Computed values

Formula  Symmetry  System  Theory  Remark  Result  experiment
MnCo₄Al₅(1 1 0) slab  P4/mmm  4.0 Å film  PBEsol+DMFT  -  largest paramagnetic-state d-shell local moment at long times 3.124 μ_B; max. instantaneous d moment 3.359 μ_B  -
Cd₅S₃Te₂  R3m  -  PBEsol+D3(BJ)  -  calculated energy separation between the highest filled and lowest empty states 0.000 eV  -
TiV₅Sb₂  P4̄m2  neutral Sb on the Ti site, 32-atom cell, from the pure elements  SevenNet-l3i5 (machine-learned potential)  -  ΔEf 2.10 eV  -
Mn₂Pd₃  I4/mmm  Pd-site Pt (next to 5 Mn and 9 Pd), 16.7% Pt  r²SCAN+rVV10  not the ground state; doubtful: the cells may differ in a second way, such as a distortion that only some of them made, so their differences needn't come from the stated change  N(E) within ~0.4 eV of EF 0.363 states/eV per atom; spin polarization around the Fermi energy -23.91 %  -
BaSb  P6̄2m  Ba-site La (site 2 of 2), 1 in 18  SG4  doubtful: it includes the strain energy of another functional's geometry  substitution energy -0.14 eV  -
Cs₃MnI₅  I4/mcm  neutral I vacancy (next to 6 Cs), 36-atom cell  r²SCAN  -  average nearest-neighbor outward relaxation at the defect site 0.252 Å; maximum host-atom displacement Δr_max 0.303 Å  -
LiNbO3-type ZnTiO3  R3c  Ta substituting for Zn, 1 in 8  GGA-PBEsol  -  net spin magnetisation per cell 3.001 μ_B; largest local magnetic moment (spin contribution) 0.378 μ_B  -
RuAl6  Cmcm  Hg substituting for Al (site 3 of 3), 1 in 24  r²SCAN  -  substitution energy 1.03 eV  -
PtSe₂  R3̄m  Pt-site Bi, 1 in 8  PET-OMat-S (machine-learned potential)  doubtful: it includes the strain energy of another functional's geometry  substitution energy 1.23 eV  -
Hf₂TaNbC₄  I4/mmm  neutral N in an interstitial position, 32-atom cell  HISS  -  N(E) within ~0.4 eV of EF 0.207 states/eV per atom  -
YScSi  I4/mmm  (100) surface, 8.3 Å film  AM05  doubtful: it includes the strain energy of another functional's geometry  surface energy per unit area 1.50 J m-2  -
Fe₅Co₃PtNi(1 1 0) slab  P4mm  7.7 Å film  r²SCAN  -  N(E) within ~0.2 eV of EF 0.584 states/eV per atom; spin polarization around the Fermi energy -44.29 %; largest local magnetic moment (spin contribution) 3.340 μ_B  -
SrCuO₂  Cmcm  -  r²SCAN  -  atomic volume 14.2 Å³/atom  -
NdSF(0 0 1) slab  P4/nmm  13.6 Å film  GGA-PBEsol  doubtful: the run may have ended in a false, metastable or unconverged electronic or spin state  work function Φ 5.63 eV  -
TaCrGa  C2/m  Cr-site Mn, 1 in 12  r²SCAN  -  substitution energy -0.01 eV  -
Lu₈O₈H₃F₅  R3m  -  DD-RSH-CAM+SOC  -  calculated energy band gap 7.29 eV  -
Sr₂PtZn₃Ga₄  P4̄m2  neutral Zn vacancy (4-fold site), 30-atom cell, from the pure elements  BEEF-vdW  doubtful: it includes the strain energy of another functional's geometry  ΔEf 0.42 eV  -
Pb₇S₂Se₅  C2/m  S-site I, 1 in 6  rev-vdW-DF2  -  substitution energy 0.40 eV  -
GaAl₃AsSb₃(112̄0) slab  P3m1  8.5 Å film  HSE  -  electron affinity 3.62 eV  -
Ga₂SeS  -  isolated sheet  HSE  -  calculated largest gap near EF 3.120 eV; calculated energy separation between the highest filled and lowest empty states 3.120 eV  -
Pd₂AgSn  P4/mmm  Pd-site Au (next to 8 Pd and 4 Sn), 1 in 16  HISS  -  N(E) within ~0.4 eV of EF 0.371 states/eV per atom  -
Cs₃KNiO₄  Cm  -  HSE  -  formation energy -1.02 eV/atom  -
V₈Al(1 1 0) slab  I4/mmm  18.9 Å film  r²SCAN  -  surface energy per unit area 2.94 J m-2  -
In₃Al₃P₄Sb₂  P1  neutral Sb self-interstitial, 48-atom cell, from the pure elements  SevenNet-l3i5 (machine-learned potential)  -  ΔEf 2.26 eV  -
W2TiMoSi4  Pmm2  Nb substituting for W (site 3 of 4), 1 in 8  GGA-PBEsol  -  N(E) within ~0.4 eV of EF 0.518 states/eV per atom  -
ZrTi₂GeO₈  C222  neutral Ti on the Zr site, 72-atom cell, from the pure elements  LDA  doubtful: it includes the strain energy of another functional's geometry  ΔEf 0.96 eV  -
wurtzite ZnS  P63mc  -  HSE  -  calculated largest gap near EF 3.442 eV; calculated energy separation between the highest filled and lowest empty states 3.442 eV  band gap = 3.91 eV (2H, 2 K, gap at Gamma)
La2PdCu3Al4  P-4m2  neutral Cu vacancy (4-fold site), 40-atom cell  r²SCAN  -  N(E) within ~0.4 eV of EF 0.582 states/eV per atom  -
TiNb  Pm3̄m  -  HSE  -  N(E) within ~0.2 eV of EF 1.610 states/eV per atom; avg. Fermi velocity vF 4.629 10⁵ m/s  -
CoNi2Zn  I4/mmm  -  HSE  doubtful: it includes the strain energy of another functional's geometry  formation energy -0.14 eV/atom  -
PdWP2  P63/mmc  As substituting for P, 1 in 16  HSE  -  N(E) within ~0.4 eV of EF 0.184 states/eV per atom  -
Ag₂N₂C₂SO  Pm  -  r²SCAN+D3(BJ)  -  mass density 4.008 g/cm3; avg. NN distance rNN 1.478 Å; unit-cell parameter a 3.594 Å; unit cell dimension c 5.752 Å; interaxial angle β in the conventional cell 95.42 degrees; ⟨dNN⟩ for O 1.191 Å  -